Simulation summary

compound	symmetry	system	functional	remark	result	observed
orthorhombic SnZrN2	Ima2	-	GGA-PBEsol	-	D_calc 5.845 g/cm^3; mean nearest-neighbour distance 2.092 Å; a-axis length 6.004 Å; b-axis lattice constant 8.019 Å; lattice parameter c 5.616 Å; average nearest-neighbor distance at the 4-coordinate Zr site 2.072 Å	-
Ru4GeSi3	R3	-	LDA	-	D_calc 8.968 g/cm^3; mean nearest-neighbour distance 2.384 Å; a-axis length 6.623 Å; lattice parameter c 8.205 Å; average nearest-neighbor distance at the 13-coordinate Ru site 2.689 Å	-
trigonal BAl3P2As2	P3m1	-	GGA-PBEsol	-	D_calc 3.252 g/cm^3; mean nearest-neighbour distance 2.251 Å; a-axis length 3.766 Å; lattice parameter c 12.62 Å; average nearest-neighbor distance at the 4-coordinate B site 2.203 Å	-
orthorhombic RuTaAg2	Imm2	external pressure of 3 GPa	GGA-PBEsol	-	D_calc 13.35 g/cm^3; mean nearest-neighbour distance 2.735 Å; average nearest-neighbor distance at the 10-coordinate Ru site 2.786 Å	-
trigonal InGaBiCl	P3m1	-	rev-vdW-DF2	-	D_calc 5.936 g/cm^3; mean nearest-neighbour distance 2.783 Å; a-axis length 3.715 Å; lattice parameter c 20.08 Å; average nearest-neighbor distance at the 3-coordinate Bi site 2.949 Å	-
cubic rhodium metal (Rh)	Fm-3m	-	GGA-PBEsol	doubtful	D_calc 12.54 g/cm^3	density 12.41 g/cm³ (ccp, 293 K)
cubic Laves phase LaNi2	-	-1.5% (001) biaxial strain	GGA-PBE	-	D_calc 8.581 g/cm^3; mean nearest-neighbour distance 2.720 Å; minimum distance from Ni to its nearest neighbors 2.569 Å; maximum distance from Ni to its first-shell neighbors 2.614 Å; relative change in the (001) interplanar spacing 1.922 %	-
monoclinic Al7P4As2Sb	Cm	-	GGA-PBEsol	-	D_calc 3.116 g/cm^3; mean nearest-neighbour distance 2.401 Å; a-axis length 13.18 Å; b-axis lattice constant 3.979 Å; lattice parameter c 11.94 Å; conventional-cell β 95.69 degrees	-
rhombohedral antimony(III) telluride (Sb2Te3)	R-3m	-	PBE+D3(BJ)	-	D_calc 6.609 g/cm^3; mean nearest-neighbour distance 3.034 Å; a-axis length 4.272 Å; lattice parameter c 29.88 Å; smallest separation between any antimony atom and another atom 3.006 Å	density 6.47 g/cm³ (trigonal), a = 4.25 Å
trigonal W3RuN4	P3m1	-	GGA-PBE	-	D_calc 12.48 g/cm^3; mean nearest-neighbour distance 2.007 Å; a-axis length 2.919 Å; lattice parameter c 12.77 Å; average nearest-neighbor distance at the 4-coordinate Ru site 1.996 Å	-
monoclinic SnPbGe2	Cm	-	r²SCAN	-	D_calc 6.474 g/cm^3; mean nearest-neighbour distance 2.679 Å; a-axis length 16.32 Å; b-axis lattice constant 4.393 Å; lattice parameter c 10.51 Å; conventional-cell β 105.7 degrees	-
tetragonal Hf3GeO8	P-4m2	-	GGA-PBEsol	-	D_calc 9.492 g/cm^3; mean nearest-neighbour distance 2.005 Å; a-axis length 3.507 Å; lattice parameter c 10.47 Å; average nearest-neighbor distance at the 4-coordinate Ge site 1.965 Å	-
cubic TaGe	Fm-3m	-	GGA-PBEsol	-	D_calc 11.94 g/cm^3; mean nearest-neighbour distance 2.603 Å; a-axis length 5.205 Å; average nearest-neighbor distance at the 6-coordinate Ta site 2.603 Å	-
Mg3Zn5O8	Pm	Pm order with 54% unlike pairs	GGA-PBEsol	-	D_calc 4.620 g/cm^3; mean nearest-neighbour distance 1.969 Å; a-axis length 7.634 Å; b-axis lattice constant 3.264 Å; lattice parameter c 7.637 Å; conventional-cell β 94.58 degrees	-
triclinic ordered Ta0.5Nb0.5P	P1	Cm site ordering	GGA-PBEsol	-	D_calc 8.989 g/cm^3; mean nearest-neighbour distance 2.514 Å	-
orthorhombic HfWN	Cmmm	-	GGA-PBE	-	D_calc 14.97 g/cm^3; mean nearest-neighbour distance 2.106 Å; a-axis length 7.014 Å; lattice parameter c 3.097 Å; average nearest-neighbor distance at the 3-coordinate W site 2.102 Å	-